Within HSE06 (partly with r2SCAN force constants) + T-matrix and Boltzmann transport, Bi on Si's site in zinc-blende GeSi (space group F-43m) (ordered model, charge +1, no free-carrier scattering, 1e20 defects/cm³) (remark: the same calculation in r2SCAN missed its lab check on dopants that give free carriers; from a small supercell, whose images affect the defect strongly; the real, disordered material conducts heat much less well) is found to have an average inverse relaxation time for phonon-defect scattering at 0.5 THz (mass term only) of 0.064 ns⁻¹, an average inverse relaxation time for phonon-defect scattering at 1 THz (mass term only) of 1.4 ns⁻¹, an average inverse relaxation time for phonon-defect scattering at 1.5 THz (mass term only) of 17 ns⁻¹, an average inverse relaxation time for phonon-defect scattering at 2 THz (mass term only) of 230 ns⁻¹, an average inverse relaxation time for phonon-defect scattering at 3 THz (mass term only) of 55 ns⁻¹ and an average inverse relaxation time for phonon-defect scattering at 4 THz (mass term only) of 40 ns⁻¹.
Within DFT (LDA), Pca2₁ HfO2 with 6.25% Cr on cation sites, compensated by vacancies on 1.56% of O sites (no applied stress, one SQS realization with cell contents Hf30Cr2O63) (remark: not checked against measurements) is found to have an isotropic aggregate bulk modulus, (KV + KR)/2 of 227 GPa and an isotropic aggregate shear modulus, (GV + GR)/2 of 111 GPa.
Within hybrid DFT (HSE06), the H–vacancy complex (H_i–V_Sc) in cubic Sc2O3 (most stable geometry for each charge state) (remark: the pair may not be bound; its two charges lie on unlike sites or axes; not checked against measurements) is found to have a (2−/4−) thermodynamic transition level above the valence band edge of 5.20 eV, a d(ET − EV)/dp, -2/-4 level of 35 meV/GPa and a ∂(E_CBM − ε(-2/-4))/∂P of -27 meV/GPa.
Within optB88-vdW//rev-vdW-DF2, an adlayer of CO on the Al-terminated (110) surface of Al3Ti (supercell area of 1.4 nm²) (remark: not checked against measurements; the surface itself rearranges; at best metastable in rev-vdW-DF2; a forced packing, past saturation) is found to have an integral adsorption energy per adsorbate at 15.0 nm⁻² (negative if bound) of -0.65 eV.
An O atom (of a hydroxyl; neighbours In at 2.14 Å (which has 6 O), In at 2.45 Å (6 O); H at 0.970 Å; 0.97 Å from the defect) at interstitial H (charge -1; as a hydroxyl; nearest metals Zn at 2.5 Å, In at 2.7 Å, Ga at 2.9 Å, In at 3.0 Å and In at 3.0 Å) in amorphous InGaZnO4 (cooled at 270 K/ps) was studied in LAK on r2SCAN geometries (remark: such values missed their lab check; a learned potential made the glass; it may ionize in a larger cell; metals trap two of the electrons, and in HSE06 such forms are almost never as stable as charge +1), where its ¹⁷O QCC (C_Q) equals -6.44 MHz and its electric field gradient asymmetry parameter equals 0.45.
Within r2SCAN+rVV10, a shorted capacitor of tetragonal (P4mm) KNbO3 (001) between TiN(001) electrodes (17 cation planes thick, ending in NbO2, rock-salt TiN strained to fit the film, abrupt single-domain model, at the interface that the polarization points away from) (remark: not checked against measurements; the electrode is strained by up to 6.0%) is found to have a distance along the interface normal from the film's last cations to the 1st electrode layer of 2.36 angstrom, a buckling of the interfacial electrode plane of 0.20 angstrom, a σ_Bader (electrode half next to the interface) of 1.67 e/nm², an average Bader charge per O atom in the film's outermost O layer of -1.27 e and a furthest extent of the film's oxygen beyond its last cation layer towards the electrode of 0.24 angstrom.
Within RPBE//r2SCAN+rVV10, the etch reaction AlF3(s) + 2 NH3(g) → AlF3(NH3)2(g) of bulk AlF3 crystal (space group R-3c) (remark: only r2SCAN+rVV10 has a lab check's verdict) is found to have a ΔE_overall per atom removed of -0.30 eV.
Within r2SCAN+rVV10, a surface N atom (bonded to H and Si, and to Hf of the adsorbate; donating an H bond to N; 0.1 Å above the adsorbate-free surface's top heavy atom) beside the adsorbed product of the step N-H* + HfCp(NMe2)3 → N-Hf(C5H5)(NMe2)2* + HNMe2 on β-Si3N4(0001) with 6.0 NH2 and 6.0 NH per nm² (coverage 0.67 per nm²) (remark: the product may have lower forms) is found to have a length of the N–H bond of 1.02 angstrom, a length of the N–Si bond of 1.73 angstrom, a substrate–adsorbate bond distance d(N–Hf) of 2.06 angstrom and a H···acceptor distance of the hydrogen bond donated to N of 2.09 angstrom.
one adsorbed Ru atom on a (111)-oriented Ir substrate compressed by 3% along both in-plane directions was studied in DFT-PBEsol (remark: the same calculation in r2SCAN+rVV10 missed its lab check on metal adatoms), where its atomic adsorption energy with respect to the isolated atom (negative means binding) equals -5.350 eV.
Within r2SCAN-D4//ωB97X-D3(BJ), the gas-phase dissociative electron attachment e⁻ + SiHClBr2 → SiHClBr⁻ + Br (remark: not checked against measurements) is found to have a reaction threshold energy from thermochemistry at 0 K of 1.59 eV.
a pair of neutral F and Ti atoms in vacuum (lowest-energy state found, separate α and β spatial orbitals) was studied in scalar-relativistic r2SCAN, where its expectation value of S² at a separation of 0.4 Å equals 0.75, its expectation value of S² at a separation of 0.45 Å equals 0.75, its expectation value of S² at a separation of 0.5 Å equals 3.75, its expectation value of S² at a separation of 0.6 Å equals 3.75, its expectation value of S² at a separation of 0.7 Å equals 3.75 and its expectation value of S² at a separation of 0.8 Å equals 3.75.
rutile-structured TiO2 with Ti-site Hf substitution (1 in 8 f.u.) (commensurately strained (101) thin film on SnO2, film space group P1, in the ideal rutile frame) was studied in PBEsol on r2SCAN+rVV10 geometries (remark: not checked against measurements; for one orientation of the dopants), where its mean Ti Born charge Z* parallel to a equals 5.44 e, its bb component of the Born effective charge tensor averaged over Ti sites equals 5.37 e, its mean Born effective charge Z*cc of Ti equals 7.24 e, its mean Hf Born charge Z* parallel to a equals 5.50 e, its bb component of the Born effective charge tensor averaged over Hf sites equals 5.85 e and its mean Born effective charge Z*cc of Hf equals 7.12 e.
Perfect 60° dislocation with an interstitial C at its core, in Si (space group Fd-3m, No. 227) (Burgers vector 1/2⟨110⟩, line along ⟨110⟩, glide plane (111), core structure: glide set, with a 5/7 ring and its core atoms paired along the line, one defect per 15.4 Å of line) was studied in HSE06 on r2SCAN geometries (remark: the same calculation in r2SCAN missed its lab check), where its segregation energy to the dislocation for charge state 0, sign chosen so that positive means attraction equals 1.94 eV.
gaseous MoF(OH) (name: fluoro(hydroxo)molybdenum) was studied in ωB97M-V//ωB97X-D3(BJ) (remark: a ground state's spin is unsure), where its Mo 4d character of the excess-electron orbital in the relaxed anion equals 76 %, its O 2p character of the excess-electron orbital in the relaxed anion equals 13 %, its F 2p character of the excess-electron orbital in the relaxed anion equals 6 % and its r.m.s. radius of the attached electron's orbital in the geometry-optimised anion equals 1.4 angstrom.
Within DFT (LDA), wurtzite-structure GaN with 8.33% of its cation sites occupied by Gd ((0001) film, +1% biaxial strain, one Ga44Gd4N48 SQS) (remark: not checked against measurements) is found to have a thickness-extensional coupling factor squared, k_t² of 4.4 %.
Within r2SCAN-D4//ωB97X-D3(BJ), dissociative electron ionisation of an isolated RuH4 molecule giving neutral RuH3, H⁺ and 2 outgoing electrons (remark: not checked against measurements) is found to have a reaction threshold energy from thermochemistry at 0 K of 16.48 eV.
Within r2SCAN+rVV10//rev-vdW-DF2, SiClCH3(ads) on Si-terminated WSi2(112), tetragonal phase (remark: the same calculation in rev-vdW-DF2 missed its lab check) is found to have an E_form using CH4, SiH4, HCl and H2 gases as references of -1.53 eV.
MoOCl4 adsorbed on a full inhibitor layer of acetylacetone (enol) (bound by Hacac → C5H7O2* + ½ H2; 3.3 per nm²), less one molecule per cell, on clean Mo(110) (surface cell area 1.54 nm²) was studied in rev-vdW-DF2//r2SCAN+rVV10 (remark: not checked against measurements), where its adsorption energy for molecular (undissociated) adsorption, negative if favourable equals -3.35 eV.
RhSi (space group Pnma) (stoichiometric crystal) was studied in RPBE + transition-state theory with r2SCAN vibrations (remark: the same calculation in r2SCAN missed its lab check on diffusion in compounds; a lower path may exist), where its Ea(Df.u., ∥ b, 300 °C) for net transport of whole formula units, non-tracer equals 3.88 eV, its base-10 logarithm of the formula-unit diffusion coefficient for net, non-tracer transport along [010], in cm²/s, at 100 °C equals -51.7, its base-10 logarithm of the formula-unit diffusion coefficient for net, non-tracer transport along [010], in cm²/s, at 300 °C equals -33.4 and its base-10 logarithm of the formula-unit diffusion coefficient for net, non-tracer transport along [010], in cm²/s, at 400 °C equals -28.3.
the gas-phase dissociative electron attachment e⁻ + Re(NMe2) → Re + NMe2⁻ was studied in B2GP-PLYP-D3(BJ)//ωB97X-D3(BJ) (remark: not checked against measurements), where its reaction threshold energy from thermochemistry at 0 K equals 1.87 eV.
the aqueous cleavage of the Zr-O bond of ZrF3-OZr(OH)3 (a cluster model of ZrO2) by H3PO4 (3 further explicit waters, etchant at 1 mol/L, a second alternative to the lowest path found, a path on which the metal first binds the new group) was studied in PBE0-D3(BJ)/SMD//B3LYP-D4 (remark: this method missed its lab check; the metal has fewer neighbors than in many solids, so may react far more easily than its film; the metal may hold too few waters; ωB97M-V's barriers on metals are below measured ones; forms with a further bridge, which can be much lower, were left out), where its Gibbs free energy barrier at 25 °C (largest rise from the reactants or any preceding minimum) equals 59.4 kJ mol⁻¹.
Rh thermal ALD on Rh(111) with Rh(Me-amd)(CO)2 precursor and O2 co-reactant (doses: 10 Pa for 2 s then 100 Pa for 10 s, with 5 s purges, Me-amd: N,N'-dimethylacetamidinate) was studied in a mean-field microkinetic model on rev-vdW-DF2 (worse than guessing on published processes) (remark: this model missed its lab check; the model has no sink for the precursor's carbon, so any that stays limits growth; no growth of Rh, with solid C favoured; that may be false, as this functional puts deposition too far uphill), where its net GPC (Rh, 100 °C) equals 0.00 atoms/nm² and its net GPC (Rh, 200 °C) equals 0.00 atoms/nm².
a free-standing (010) slab of monoclinic (P21/c) ZrO2 with 6 cation layers (NH3 uptake: 2 per 27 Å² per face) was studied in r2SCAN on r2SCAN+rVV10 geometries (remark: not checked against measurements; sensitive to the arrangement of H), where its magnitude of the vacuum potential step across the slab equals 0.01 eV.
perovskite SrSnO3 ((111) film at -2% biaxial strain, space group P21/c, pseudocubic axes a ≤ b ≤ c, single domain at 0 K and fixed strain) was studied in DFT (LDA) (remark: not checked against measurements), where its directionally averaged static relative permittivity εr equals 14.7, its out-of-plane ε(0) equals 15.7, its a-axis static dielectric constant equals 15.1, its static dielectric tensor component εbb equals 14.5 and its static permittivity parallel to the c axis equals 14.5.
Within r2SCAN+rVV10, ZB Al0.75Sc0.25N containing 4.17% lanthanum (cation basis) (no applied stress, one SQS realization with cell contents Al34Sc12La2N48) is found to have an ECN of Al of 4.0, a mean bond length around Al of 1.913 angstrom, an ECN of Sc of 4.0, a mean bond length around Sc of 2.073 angstrom, an ECN of La of 4.0 and a mean bond length around La of 2.308 angstrom.
Within transition-state theory on HSE06-D3(BJ)//r2SCAN+rVV10 with a CCSD(T) cluster correction, the etch step (*O)2SiF2 + HF(g) → (*O)SiF3 + *OH (HF breaking the Si-O back bond; once the site has reacted with 1 HF) on a-SiO2 slab carrying 1.4 free OH per nm² of surface (1.45 nm² slab cell, reaction at the Si with starting bonds of 1.58 and 1.58 Å to F and 1.59 and 1.60 Å to O, of which the 1.60 Å one is cleaved) (remark: r2SCAN+rVV10 missed its lab check on barriers; one patch of a glass that a learned potential made; one site of one small amorphous model; the surface is metastable, as it has a lower form) is found to have a log10 of the elementary-step rate per free surface site in s⁻¹ from the gas at p = 1 Torr and T = 25 °C of -9.3, a log10 of the elementary-step rate per free surface site in s⁻¹ from the gas at p = 1 Torr and T = 250 °C of -4.3, a log10 of the elementary-step rate per free surface site in s⁻¹ from the gas at p = 1 Torr and T = 600 °C of -1.6, a log base 10 of the per-second reaction rate constant of the adsorbed species at 25 °C of -5.7, a log base 10 of the per-second reaction rate constant of the adsorbed species at 250 °C of 2.0 and a log base 10 of the per-second reaction rate constant of the adsorbed species at 600 °C of 6.0.
(0001) cleavage through a layer of substitutional Be on Co sites in Co (space group P63/mmc, No. 194) (Γ_Be = 4.78 nm⁻² (1 per 4 primitive 2D cells), cell charge q = 0, cleaved between atomic planes spaced by 1.98 Å) was studied in r2SCAN on rescaled PBEsol geometries (remark: the same calculation in PBEsol missed its lab check), where its segregation energy per Be atom from the bulk to the relaxed fracture surface (negative for an embrittler) equals -0.09 eV and its change in relaxed work of separation ΔW_sep/W_sep,0 relative to the pure crystal equals -1.6 %.
Within r2SCAN+rVV10, Pca2₁ HfO2 with Si on 12.5% of cation sites, the dopants filling neighbouring cation planes one after another along a (relaxed lattice, Hf28Si4O64 simulation cell) is found to have a Q_Bader(Si), mean of 3.30 e, a Q_Bader(Hf), mean of 2.73 e and a Q_Bader(O), mean of -1.40 e.
gaseous ZrCp2Me⁻ (singlet, anion of: bis(cyclopentadienyl)(methyl)zirconium) was studied in ωB97M-V//ωB97X-D3(BJ) (remark: a ground state's spin is unsure), where its singlet–triplet splitting ΔEST (triplet minus singlet, no ZPE) equals 0.04 eV.
a 2-atom Rh cluster on bare RuO2(110) (unreacted with the surface) was studied in DFT-PBEsol (remark: the same calculation in r2SCAN+rVV10 missed its lab check; the slab's magnetism may be an artefact), where its energy of the heaped or upright form less the flat-lying form equals 2.41 eV.
Slip by 1/2[1-10] on (110) in TaC (space group Fm-3m) (under 3% compressive strain along the plane's normal, counting the work against that constant stress) was studied in DFT (r2SCAN) (remark: not checked against measurements), where its γus (normal relaxation only) equals 2460 mJ/m², its fractional slip displacement at the energy maximum, relaxed only along the plane normal equals 0.5 and its maximum restoring stress, relaxation along the plane normal only equals 34.80 GPa.
Within r2SCAN molecular dynamics, the recoil ejection of O from the surface of bare α-Al2O3(0001) (kick along the outward normal to the O atom, which has 3 O-Al bonds to the surface and lies 0.14 Å below the highest atom, 1.37 nm² cell at 0 K, one trajectory after a recoil of 14.14 eV) is found to have a vertical rise Δz of O at 4.19 fs of 0.54 angstrom, a vertical rise Δz of O at 8.7 fs of 1.07 angstrom, a vertical rise Δz of O at 12.9 fs of 1.52 angstrom, a vertical rise Δz of O at 18.65 fs of 2.04 angstrom, a vertical rise Δz of O at 25.05 fs of 2.56 angstrom and a vertical rise Δz of O at 32 fs of 3.06 angstrom.